Computed values

We ran DFT-r2SCAN on the D023 Al3Zr(114) / 7.7 Cl atoms per nm² / D023 Al3Zr(114) junction (bottom to top, close-packed rows parallel, leads twinned) (remark: an idealized interface; a lower structure may exist) and found that its net Bader charge per unit area of the Cl is -6.4 e/nm².
We ran DFT-r2SCAN on the fcc Ir(111) / 6.9 Cl atoms per nm² / fcc Ir(111) junction (listed from the bottom up, close-packed rows parallel, the two leads aligned) (remark: an idealized interface) and found that its net Bader charge per unit area of the Cl is -2.6 e/nm².
We ran DFT-r2SCAN on the body-centred cubic W(110) / Cl / body-centred cubic W(110) stack with Cl at 7 × 10¹⁴ cm⁻² (stacking from bottom to top, close-packed rows parallel) (remark: an idealized interface; a lower structure may exist) and found that its net Bader charge per unit area of the Cl is -5.3 e/nm².
We ran DFT-r2SCAN on the hcp Ru(0001) / 7 Cl atoms per nm² / hcp Ru(0001) junction (listed from the bottom up, close-packed rows parallel) (remark: an idealized interface) and found that its net Bader charge per unit area of the Cl is -3.7 e/nm².